Q: What does r2SCAN meta-GGA give for AsHfPd in I4/mmm, No. 139?
A: The imaginary part of the interband dielectric function at 0.5 eV is 42, the imaginary part of the interband dielectric function at 0.75 eV is 28, the imaginary part of the interband dielectric function at 1 eV is 26, the imaginary part of the interband dielectric function at 1.25 eV is 24, the imaginary part of the interband dielectric function at 1.5 eV is 21 and the imaginary part of the interband dielectric function at 2 eV is 18.

Task: estimate the r2SCAN meta-GGA result for NiSnZn in F-43m, No. 216.
Answer: abs. cross section per particle volume (small sphere in water, 400–700 nm) 18 μm²/μm³ and abs. cross section per particle volume (small sphere in water, 700–1350 nm) 4.3 μm²/μm³

Q: What does r²SCAN+rVV10 give for C<sub>7</sub>H<sub>6</sub>N<sub>4</sub>Zn in C2/c, No. 15?
A: The CB effective mass m<sub>n</sub>* within the layers is 2.7 m_e, the density of states effective mass for electrons is 2.4 m_e, the CB effective density of states at 300 K is 9.1e+19 per cm³, the CB1–CB2 separation is 0.13 eV, the m<sub>h</sub> is 6.2 m_e and the in-plane hole effective mass m*<sub>h</sub>,∥ is 4.6 m_e.

Task: estimate the r2SCAN meta-GGA result for B<sub>2</sub>Fe<sub>5</sub>Ni<sub>3</sub>Y<sub>2</sub> in P6mm, No. 183.
Answer: resistivity–mean free path product along the worst axis 72.0 ×10⁻¹⁶ Ω m²